Computed values

sapphire (Al2O3), (C_Al + Ga_Al) complex, lowest formation energy configuration for each q / DD-r²SCAN (remark: the supercell may bias an open shell's anisotropy; not checked against measurements) / formation energy shift per percent of tensile biaxial (001) strain, q = +2, at EF = EV: 112 meV/% / strain derivative of the defect formation energy for uniaxial stress along [100] (tensile strain positive), charge state +2, EF at the VBM, minimum over defect orientations: 28 meV/% / upper limit over orientations of the formation energy vs. tensile strain slope, uniaxial stress along [100], charge +2, Fermi energy at the valence band edge: 45 meV/%
zircon-type HfSiO4, (Ti_Hf + H_i) complex, lowest formation energy configuration for each q / DFT-r2SCAN (remark: the pair may not be bound; the supercell may bias an open shell's anisotropy; not checked against measurements) / formation energy shift per percent of tensile biaxial (001) strain, q = -2, at EF = EV: 34 meV/% / strain derivative of the defect formation energy for uniaxial stress along [100] (tensile strain positive), charge state -2, EF at the VBM, minimum over defect orientations: -9 meV/% / upper limit over orientations of the formation energy vs. tensile strain slope, uniaxial stress along [100], charge -2, Fermi energy at the valence band edge: 41 meV/%
monoclinic Ga2O3, (Li_Ga + Si_Ga) complex, lowest formation energy configuration for each q / DFT-r2SCAN (remark: the supercell may bias an open shell's anisotropy; not checked against measurements) / formation energy shift per percent of tensile biaxial (001) strain, q = +1, at EF = EV: -4 meV/% / rate of change of formation energy with axial tensile strain, stress applied along [100] only, charge +1, electron chemical potential at the valence band maximum: -21 meV/%
rhombohedral LaAlO3, (N_O + N_O) complex, lowest formation energy configuration for each q / DD-r²SCAN (remark: rough, as the host's stress is far from linear; the supercell may bias an open shell's anisotropy; not checked against measurements) / formation energy shift per percent of tensile biaxial (001) strain, q = +3, at EF = EV: -304 meV/% / strain derivative of the defect formation energy for uniaxial stress along [100] (tensile strain positive), charge state +3, EF at the VBM, minimum over defect orientations: -83 meV/% / upper limit over orientations of the formation energy vs. tensile strain slope, uniaxial stress along [100], charge +3, Fermi energy at the valence band edge: -53 meV/%
monoclinic HfO2, (Ta_Hf + Y_Hf) complex, lowest formation energy configuration for each q / DFT-HSE06 (remark: the supercell may bias an open shell's anisotropy; not checked against measurements) / formation energy shift per percent of tensile biaxial (001) strain, q = -1, at EF = EV: -118 meV/% / rate of change of formation energy with axial tensile strain, stress applied along [100] only, charge -1, electron chemical potential at the valence band maximum: -72 meV/%
alpha-quartz SiO2 [P3221], (Ga_Si + Cu_i) complex, lowest formation energy configuration for each q / DD-r²SCAN (remark: the supercell may bias an open shell's anisotropy; not checked against measurements) / formation energy shift per percent of tensile biaxial (001) strain, q = +1, at EF = EV: -98 meV/% / strain derivative of the defect formation energy for uniaxial stress along [100] (tensile strain positive), charge state +1, EF at the VBM, minimum over defect orientations: -91 meV/% / upper limit over orientations of the formation energy vs. tensile strain slope, uniaxial stress along [100], charge +1, Fermi energy at the valence band edge: -16 meV/%
sinoite (Si2N2O), (Al_Si + Al_Si) complex, lowest formation energy configuration for each q / DFT-HSE06 (remark: the supercell may bias an open shell's anisotropy; not checked against measurements) / strain derivative of the formation energy in charge state 0 under tensile biaxial strain in the (001) plane: -177 meV/% / strain derivative of the defect formation energy under uniaxial tension along [100], charge state 0: -98 meV/%
ordered Hf0.5Zr0.5O2 [Pc], (Y_Zr + V_O) complex, ordered alloy, ground-state structure in each charge state / DFT-r2SCAN (remark: the supercell may bias an open shell's anisotropy; not checked against measurements) / formation energy shift per percent of tensile biaxial (001) strain, q = +2, at EF = EV: -45 meV/% / rate of change of formation energy with axial tensile strain, stress applied along [100] only, charge +2, electron chemical potential at the valence band maximum: -2 meV/%
beta-Si3N4 [P63/m], Fe_i center, lowest formation energy configuration for each q / DFT-HSE06 (remark: the supercell may bias an open shell's anisotropy; not checked against measurements) / formation energy shift per percent of tensile biaxial (001) strain, q = +2, at EF = EV: -85 meV/% / strain derivative of the defect formation energy for uniaxial stress along [100] (tensile strain positive), charge state +2, EF at the VBM, minimum over defect orientations: -31 meV/% / upper limit over orientations of the formation energy vs. tensile strain slope, uniaxial stress along [100], charge +2, Fermi energy at the valence band edge: -15 meV/%
rutile SnO2 [P42/mnm], (Al_Sn + Al_Sn) complex, lowest formation energy configuration for each q / DFT-HSE06 (remark: the supercell may bias an open shell's anisotropy; not checked against measurements) / formation energy shift per percent of tensile biaxial (001) strain, q = -1, at EF = EV: 148 meV/% / rate of change of formation energy with axial tensile strain, stress applied along [100] only, charge -1, electron chemical potential at the valence band maximum: 31 meV/%
monoclinic ZrO2 [P21/c], (Nb_Zr + Y_Zr) complex, lowest formation energy configuration for each q / DFT-r2SCAN (remark: the supercell may bias an open shell's anisotropy; not checked against measurements) / formation energy shift per percent of tensile biaxial (001) strain, q = -1, at EF = EV: -99 meV/% / rate of change of formation energy with axial tensile strain, stress applied along [100] only, charge -1, electron chemical potential at the valence band maximum: -64 meV/%
zinc-blende ZnS [F-43m], (Cl_S + V_S) complex, lowest formation energy configuration for each q / DFT-HSE06 (remark: not checked against measurements) / minimum dE_f/dε over defect orientations for biaxial tensile strain in the (001) plane, q = +1, EF at the VBM: 2 meV/% / maximum dE_f/dε over defect orientations for biaxial tensile strain in the (001) plane, q = +1, EF at the VBM: 40 meV/% / strain derivative of the defect formation energy for uniaxial stress along [110] (tensile strain positive), charge state +1, EF at the VBM, minimum over defect orientations: -13 meV/% / upper limit over orientations of the formation energy vs. tensile strain slope, uniaxial stress along [110], charge +1, Fermi energy at the valence band edge: 53 meV/%